Task: estimate the MACE-MPA-0 (machine-learned potential) result for HfLaNaO6Zr (No. 8) (remark: doubtful: the cell and its end members may not have kept one structure).
Answer: mixing enthalpy with respect to Imm2 NaLaZr2O6 and Imm2 NaLaHf2O6 0.563 meV/atom